Simulation summary

Calculations on Pnnm In4Se3 (010) covered by I4_1/amd Mo2N (001) with r²SCAN+rVV10 with HSE06 band edges (remark: this method failed a lab check: a barrier's change between two metals on one substrate) yield an electron injection barrier of -0.08 eV and a hole injection barrier of 0.70 eV.
Calculations on crystalline Ta3ScN4 on top of amorphous Al2O3, with 7 interfacial O atoms per nm² with DFT-r2SCAN (remark: a learned potential made the glass) yield a vacuum WF of the gate electrode with the dielectric removed of 4.754 eV.
With r²SCAN+rVV10, we obtain for a F-43m GaAs (110)/Fd-3m Ge (110) heterostructure (remark: this method missed its lab check) an electron barrier from Ge into GaAs of 0.00 eV. When the interface of Ge with GaAs is measured, the conduction band offset is 0.27 eV (in size).
With r²SCAN+rVV10, we obtain for P4/mbm YB4(100) on P-62m CaAgAs(0001) (remark: this method failed a lab check: work of separation) a W_sep of 1.70 J/m2.
Calculations on an antimonene/WS2 heterobilayer with r²SCAN+rVV10 with HSE06 band edges (remark: this method failed a lab check: barrier for holes) yield a hole barrier from WS2 into antimonene of -0.952 eV.
With HSE06 + SOC, we obtain for Zn0.3125Cd0.6875S0.25Se0.5625Te0.1875/GaP1−xSbx (x = 0.875), pseudomorphic on In0.9375Al0.0625As(110) (remark: this method failed a lab check: barrier for electrons) an electron barrier from Zn0.3125Cd0.6875S0.25Se0.5625Te0.1875 into GaP0.125Sb0.875 of 0.483 eV.
Calculations on Zn on top of amorphous SiO2 with DFT-r2SCAN (remark: a learned potential made the glass) yield an effective workfunction Φ_eff of 4.106 eV, a vacuum WF of the gate electrode with the dielectric removed of 4.171 eV and a work of separation W_sep without relaxation of 0.197 J/m2.
With r²SCAN with HSE06 band edges, we obtain for PtSn2/GaAs (001) (remark: this method failed its lab check) an electron injection barrier of 0.70 eV and a hole injection barrier of 0.53 eV.
With r²SCAN+rVV10, we obtain for Fd-3m LaMg2 (111) on top of Pm-3n Nb3Au (111) a W_sep of 2.71 J/m2, a minimum distance across the interface d_min of 2.88 angstrom and a V_CPD of -0.85 eV.
Calculations on Ni (111) in contact with La-ended La2SiO5 (010) with r²SCAN+rVV10 yield an equilibrium interface separation deq of 1.54 angstrom.
With r²SCAN with HSE06 band edges, we obtain for Y/Ge (001) an electron injection barrier of 0.20 eV and a hole injection barrier of 0.45 eV.
Calculations on ScSi on Si(110), with segregated Ba with r²SCAN with HSE06 band edges (remark: this method failed its lab check) yield an electron injection barrier of 0.45 eV and a hole injection barrier of 0.67 eV.
Calculations on Au (111) in contact with Bi2O3 (010) with r²SCAN+rVV10 yield an equilibrium interface separation deq of 2.37 angstrom.
With r²SCAN+rVV10 with HSE06 band edges, we obtain for an I-4 ZnAl2Se4 (001)/Pnma Ca2Sn (001) heterostructure a hole barrier from ZnAl2Se4 into Ca2Sn of -2.34 eV and an electron barrier from Ca2Sn into ZnAl2Se4 of 0.51 eV.
Calculations on Pnma CaSnO3 (100) covered by Fd-3m LuIr2 (100) with r²SCAN+rVV10 with HSE06 band edges (remark: this method failed a lab check: a barrier's change between two metals on one substrate) yield an electron injection barrier of 0.57 eV and a hole injection barrier of 3.64 eV.
With r²SCAN+rVV10, we obtain for Ir (001) in contact with SnO2-ended BaSnO3 (001) (remark: this method failed a lab check: a work of adhesion's change between two substrates) a W_sep of 2.33 J/m2, a work of adhesion (capped at twice the metal surface energy) of 2.33 J/m2 and an angle of contact of 110 °.
Calculations on Ba (110) in contact with Si-ended CoSi (111) with r²SCAN+rVV10 yield an equilibrium interface separation deq of 1.64 angstrom.
Calculations on R-3m YOF (0001) covered by Fm-3m Pb (111) with r²SCAN+rVV10 with HSE06 band edges (remark: this method failed a lab check: a barrier's change between two metals on one substrate) yield an electron injection barrier of 2.80 eV and a hole injection barrier of 3.86 eV.
With r²SCAN+rVV10, we obtain for Cmcm YSi(010) on P-3m1 TiS2(0001) a minimum distance across the interface d_min of 2.62 angstrom and an interfacial dipole of -3.38 eV.
Calculations on HfB2/ZnO (000-1) with DFT-r2SCAN yield an interface energy of -2.38 J/m2.
Calculations on a F-43m GaP (110)/Fd-3m Ge (110) heterostructure with r²SCAN+rVV10 with HSE06 band edges yield a hole barrier from GaP into Ge of -1.11 eV. When the interface of Ge with GaP is measured, the valence band offset is 0.8 eV (Ge's edge is the higher, (110) face, amorphous Ge on GaP(110), photoemission).
With r²SCAN+rVV10 with HSE06 band edges, we obtain for monolayer WSe2 on Cr(100) (remark: this method failed a lab check: a barrier's change between two contacts, against spectra) an electron injection barrier of 0.662 eV and a hole injection barrier of 1.087 eV.
With r²SCAN+rVV10, we obtain for P-42_1c Pd4Se (001) on top of I4/mcm Fe2B (001) a W_sep of 4.42 J/m2, a minimum distance across the interface d_min of 2.16 angstrom and a V_CPD of -0.72 eV.
With r²SCAN with HSE06 band edges, we obtain for Zr2Si/Si (001), with Er segregation (remark: this method failed its lab check; 4f levels left out) an electron injection barrier of 0.36 eV and a hole injection barrier of 0.76 eV.
Calculations on Pbam Pb3O4 (100) on top of P2_1/m HfS3 (001) with r²SCAN+rVV10 yield a W_sep of 0.31 J/m2, a minimum distance across the interface d_min of 3.06 angstrom and an interfacial dipole of 0.15 eV.
With r²SCAN with HSE06 band edges, we obtain for ScPt/c-BN (001) (remark: this method failed its lab check) an electron injection barrier of 3.13 eV and a hole injection barrier of 2.66 eV.
Calculations on Ge_Si at the A-type CoSi2/Si(111) interface (1.95×10¹⁴ per cm²) with DFT-r2SCAN (remark: the contact is strongly strained; an idealized interface; this method failed its lab check) yield a substitutional impurity energy on the silicon site in the bulk region of CoSi2, referenced to the principal interface site of 0.65 eV.
With r²SCAN+rVV10, we obtain for I-43m Ca4Al6O13 (100) on top of I-42m Cu2HgSiTe4 (001) a W_sep of 0.56 J/m2, a minimum distance across the interface d_min of 1.89 angstrom and an interfacial dipole of -0.93 eV.
With DFT-r2SCAN, we obtain for an a-SiO2/mostly crystalline HfO2 interface with a 50/50 Nb/Sn mixed-oxide layer (remark: a learned potential made the glass) a gate threshold voltage shift of -0.095 V, a Δt (thickness added to the stack) of 3.035 angstrom and a formation energy per cation from the crystalline oxide of 0.418 eV.
Calculations on CuPd (110) in contact with TaN-ended ε-TaN-structured TaN (0001) with r²SCAN+rVV10 yield a W_sep of 2.35 J/m2, a work of adhesion (capped at twice the metal surface energy) of 2.35 J/m2, an angle of contact of 78 ° and an equilibrium interface separation deq of 2.04 angstrom.
With DFT-r2SCAN, we obtain for interfacial arsenic impurity on germanium lattice sites, NiGe(212) on Ge(001) (1.55×10¹⁴ per cm²) (remark: the contact is strongly strained; an idealized interface; this method failed its lab check) a total energy with the impurity replacing Ge in the interior of Ge minus that with it at the main interface site of 0.89 eV, an E(Ge site, 7th Ge atomic layer) − E(main interface site) of 0.73 eV, a site energy when replacing a host atom in the third germanium atomic layer, with the main interface site taken as zero of 0.22 eV, an energy at the substitutional site in the second Ge atomic layer relative to the main interface site of 0.10 eV, an energy with respect to the main interfacial site when replacing Ge in the first atomic layer of germanium of 0.00 eV and a substitutional impurity energy on the germanium site in the bulk region of NiGe, referenced to the principal interface site of 0.25 eV.
With r²SCAN with HSE06 band edges, we obtain for crystalline AgIr on top of amorphous HfSiO4, with 2 interfacial O atoms per nm² (remark: a learned potential made the glass; doubtful) a hole injection barrier of 3.238 eV.